Computed values

Within PBEsol, the fcc Ir(111) / FeB-type TiSi(010) junction (listed from the bottom up, matched at 15:3 surface cells, strained by up to 1.3%, each crystal's close-packed rows turned from the last one's by 8°) (remark: the same calculation in r2SCAN missed its lab check; an idealized interface) is found to have a work of adhesion of TiSi on Ir of 4.82 J/m^2.
the Si-terminated fluorite CoSi2(111) / 4 atomic planes of hcp Ti(0001) / Si-terminated fluorite CoSi2(111) junction (listed from the bottom up, matched at 7:12:7 surface cells, strained by up to 1.5%, each crystal's close-packed rows turned from the last one's by 11° then 11°, the two leads aligned) was studied in PBEsol (remark: the same calculation in r2SCAN missed its lab check; an idealized interface; a layer is distorted or partly rebuilt), where its work of adhesion (between the lower CoSi2 and the Ti) equals 4.13 J/m² and its Wad of the Ti/upper CoSi2 interface equals 4.25 J/m^2.